hybrid DFT (HSE06) run on Hf3Si4C7 (space group R3m), on the lattice of Ti3Si4C7 finished: calculated bandgap = 1.40 eV
PBEsol+DMFT run on PdPt2Te3Se3 (space group R3, #146) finished: calculated bandgap = 0.00 eV
DFT (LDA) run on MgCd4Te5 (space group R3m), +2.25% uniaxial strain along [1-100], other dimensions held finished: calculated bandgap = 0.76 eV
optB86b-vdW run on 27R-SiC, +3% uniaxial deformation along [1-100], cell otherwise fixed finished: calculated bandgap = 1.87 eV [experiment: unstrained SiC (4H, P63mc): band gap 3.3 eV (approximate)]
HSEsol run on PtNi5 (space group Cmmm, #65) finished: calculated bandgap = 0.00 eV
hybrid DFT (HSE06) run on Hf6N2O (space group P-31m, #162), under an applied pressure of 2.5 GPa finished: calculated bandgap = 0.00 eV
M11 run on K2HgSiSe4 (space group I-42m, #121), -2.4% strain applied along the [001] axis finished: calculated bandgap = 7.19 eV
HSE12s run on V2MoCr (space group F-43m, #216), (001)-plane biaxial strain: +3% finished: calculated bandgap = 0.00 eV
TPSSh run on ScRhTe (space group F-43m, #216), (001)-plane biaxial strain: +2.25% finished: calculated bandgap = 0.75 eV
rev-vdW-DF2 run on MgCu2In (space group P4/mmm, #123) finished: calculated bandgap = 0.00 eV
DFT (LDA) run on SrNi2Cu3 (space group P6/mmm, #191) finished: calculated bandgap = 0.00 eV
evGW@r2SCAN run on InGa5Sb6 (space group R3, #146), (0001)-plane biaxial strain: -1% finished: calculated bandgap = 0.74 eV